Calculated properties

- NiCoGeSi in Pmc21: r2SCAN meta-GGA atomic volume 12.4 A^3/atom